crystal & symmetry & functional & result \\
\hline
Cs$_{2}$PtF$_{6}$ (caesium hexafluoroplatinate(IV)) & P$\bar{3}$m1 & r²SCAN & hole mass (in the ab plane) 36 m_e; hole mass (along c) 10 m_e \\
C$_{10}$H$_{8}$Cl$_{4}$O$_{6}$Pb & C2/c & r2SCAN+rVV10 & hole mass (at 3° from the normal to the bc plane) 3.4 m_e; hole mass (at 3° from c) 6.3 m_e; hole mass (along b) 15 m_e \\
AgHIBr & R3m & r2SCAN+rVV10 & hole mass (in the ab plane) 0.82 m_e; hole mass (along c) 9.0 m_e \\
Pb$_{2}$CdSnCl$_{8}$ & P2/m & r2SCAN+rVV10 & hole mass (along b) 1.2 m_e; hole mass (at 14° from [101]) 1.4 m_e; hole mass (at 16° from [10−1]) 3.9 m_e \\
BaSbTe$_{2}$F & P4/nmm & r2SCAN+rVV10 & hole mass (in the ab plane) 0.057 m_e; hole mass (along c) 7.6 m_e \\
Tl2InGaBr4 & P2/m & r2SCAN+rVV10 & hole mass (at 6° from c) 0.35 m_e; hole mass (across that direction) 0.34 m_e \\
BiSbO$_{3}$ & C2/c & r²SCAN & hole mass (along b) 0.94 m_e; hole mass (along [101]) 1.1 m_e; hole mass (at 2° from [10−1]) 4.2 m_e \\
Mn2OCl2 & Fddd & r2SCAN+U & hole mass (along c) 0.64 m_e; hole mass (along a) 1.1 m_e; hole mass (along b) 1.6 m_e \\